Simulation summary

| Formula | Symmetry | System | Functional | Result | measured |
|---|---|---|---|---|---|
| Cd3Be2STe4 | Cm, monoclinic | strained +1.5% in shear between [010] and [100] | DFT (PBEsol) | total energy per atom referenced to zero strain 0.305 meV/atom; shear stress τ 0.243 GPa | - |
| MnCo2PtNi4 | P4/mmm, tetragonal | - | DFT (PBEsol) | ρ_calc 11.15 g/cm3; ⟨d_NN⟩ 2.492 Å; cell parameter a 3.526 Å; length of lattice vector c 7.220 Å; ⟨d_NN⟩ (Co site, 12-fold coordination) 2.513 Å | - |
| CaZn5Se2Te4 | P3m1, trigonal | - | DFT (r2SCAN) | ΔH_f -0.75 eV per atom | - |
| Ca2SnO4 | Pbam, orthorhombic | (100) biaxial strain, ε = +3% | DFT (PBEsol) | calculated minimum direct band gap 2.619 eV | unstrained Ca2SnO4 (Pbam): band gap 5.05 eV |
| Ti4Co5Al | P4/mmm, tetragonal | - | DFT (PBEsol) | magnetic moment 0.18 μ_B/atom | - |
| CrTiNbN3 | P3m1, trigonal | (10-10) biaxial strain, ε = +1.5% | DFT (PBEsol) | calculated bandgap energy 0.00 eV | - |
| MgHg2Zn2Se5 | C2221, orthorhombic | - | DFT (r2SCAN) | reciprocal of the direction-averaged inverse hole effective mass 0.233 m_0 | - |
| SrCaS2O8 | R-3, rhombohedral | uniaxially strained by +0.8% along [0001] | HSE12 | calculated bandgap energy 8.58 eV | - |
| MoVTe4 | P-3m1, trigonal | ε_biax = +2% in the (0001) plane, all other strains zero | SCAN+rVV10 | density of states within about 0.4 eV of the Fermi energy 0.225 states/eV per atom; spin polarization ratio near the Fermi energy 44.02 %; largest local spin magnetic moment μ_spin 1.388 Bohr magnetons | - |
| Hf8Si | I4/mmm | - | hybrid DFT (HSE06) | atomic volume 21.4 Å^3/atom | - |
| YS | F-43m, cubic | - | PET-OMat-S (machine-learned potential) | total energy with respect to the NaCl-type structure 434.0 meV/atom | - |
| Al7P4Sb3 | R3, rhombohedral | - | TPSSh | calculated minimum direct band gap 2.173 eV | - |
| CdZn3Se4 | I-42m | - | PET-MAD-S 1.6 (machine-learned potential) | ΔH_f -0.84 eV per atom | - |
| Nb2ZrSe4Te2 | P-3m1, trigonal | - | vdW-DF2 | ΔH_f -0.81 eV per atom | - |
| NaTbO2 | C2/m, monoclinic | ordered P2/m structure with 50% unlike-atom pairs | SevenNet-0 (machine-learned potential) | E − E(R-3m ordering) -0.001 meV/atom | - |
| PdAu3Sn6 | P3m1, trigonal | (0001) biaxial strain, ε = -2.4% | PBEsol+DMFT | calculated bandgap energy 0.00 eV | - |